First-principles data

1. beta-Ga2O3 (C2/m), Fe on Ga's site, charge -1, spin 2, on the Ga site with 6 O at a mean 2.00 Å, about Cs symmetry, nucleus: Ga with 6 O at 1.95 to 2.10 Å, 3.11 Å from the atom with the most spin, mean of 2 alike: PBEsol on HSE06 geometries CQ(⁶⁹Ga) 12.8 MHz, Voronoi atomic spin population ρ 0.001 electrons
2. GaN, B_Ga–Li_Ga center, charge -1, spin 1/2, about C1 symmetry, nucleus: Ga with 4 N at 1.93 to 2.01 Å, 2.01 Å from the atom with the most spin: DD-PBE0 on HSE06 geometries CQ(⁶⁹Ga) 19.0 MHz, Voronoi atomic spin population ρ -0.006 electrons